Computed values

| Formula | Case | Functional | Remark | Binding energy E_b of the zirconium 3d5/2 level with respect to the vacuum level of the surface without adsorbates (calibrated to one measured line) [eV] |
|---|---|---|---|---|
| bare, unpassivated (-111) surface of the monoclinic polymorph of ZrO₂ | surface Zr atom (bonded to 5 O, and to Cl of the adsorbate; 0.8 Å below the adsorbate-free surface's top heavy atom) beside the adsorbed product of the step TiCl3* → TiCl2* + Cl* (earlier: TiCl4 dissociates at its bond to Cl), surface coverage 0.75 nm⁻² | r2SCAN ΔSCF on r2SCAN+rVV10 geometries | its lab check passed, but had no case like this; its calibration, in a metal, may not carry over; the product may have lower forms; less sure for a transition metal in a compound | 186.77 |